Calculated properties

Crystal, Symmetry, Case, Method, Remark, Calculated band gap [eV], measured
Au5CsSe3, "Pmma, No. 51", -, GGA-PBE, -, 1.68, -
I2Sr2Te, "R-3m, No. 166", -, HSE, -, 3.58, -
K4PdSn4, "C2/c, No. 15", -, HSE, -, 0.94, -
AgMg3, "P63/mmc, No. 194", -, r²SCAN, -, 0.00, "AgMg3 (phase not stated): band gap 0 eV (metallic, no gap)"
LiNbO4Sr, "I-4, No. 82", -, GGA-PBE, -, 4.71, -
KH2PO4, Fdd2, -, DD-r2SCANH, -, 10.29, KH2PO4 (I-42d): band gap 7.0 eV (298 K)
Li4SiO4, Cmcm, -, HSE, -, 7.35, -
Cl8ThZr, "I-4, No. 82", start: HSE06, GW (G₀W₀@HSE06), -, 5.11, -
MoNNb, "P4/nmm, No. 129", -, r²SCAN, -, 0.00, -
GeO4Tc, "Cmcm, No. 63", -, r²SCAN, -, 1.17, -
Br5CsI2Mo2, "I41/amd, No. 141", -, r2SCAN+U+rVV10, -, 1.64, -
C4ClTl, "P1, No. 1", -, HSE, -, 0.34, -
terbium(III) hydroxide, "P2/m, No. 10", -, HSE, 4f levels left out, 4.66, -
CsRbTe3, "Cmc21, No. 36", -, HSE, -, 1.04, -
BFe2V, "Fm-3m, No. 225", -, GGA-PBE, -, 0.00, -
K2CaBeF6, Fm-3m, -, HSE, -, 9.51, -
Mg2Co3O6, C2/m, -, HSE, -, 2.98, -
Cl6Cs2Ni, "Fm-3m, No. 225", -, DD-r2SCANH with spin-orbit coupling, -, 2.90, -
As2SSe, "Pc, No. 7", -, rev-vdW-DF2, -, 0.38, -
CsP2Pd2, "Cmcm, No. 63", -, GGA-PBEsol, -, 0.00, -
CaIn2Te4, I422, -, HSE, -, 1.41, -
Br9Cs3Mo2, "R3m, No. 160", -, r²SCAN, -, 2.41, -
Cs2KLaP2, "Ibam, No. 72", -, HSE, -, 1.95, -
AuF4Tl, "P4/mbm, No. 127", -, HSE, -, 2.67, -
As2S2Se, "C2/c, No. 15", -, rev-vdW-DF2, -, 0.20, "As2S2Se (amorphous): optical gap 1.79 eV (298 K, photon energy where absorption coefficient is about 8 cm-1, optical transmission)"
CuTe3ThTl, "Cmcm, No. 63", -, HSE, -, 1.59, -
FeLaO3Sr, "R-3m, No. 166", -, r2SCAN+U, -, 0.53, -
CsH3Na2, "Immm, No. 71", -, HSE, -, 3.88, -
LiNaO, "P4/nmm, No. 129", -, HSE, -, 5.18, -
Ca3Li4N6Si2, "C2/m, No. 12", -, r²SCAN, -, 2.77, -
potassium calcium carbonate fluoride, "P-6m2, No. 187", -, HSE, -, 6.17, -
InTe2Y, "R3m, No. 160", -, HSE, -, 0.32, -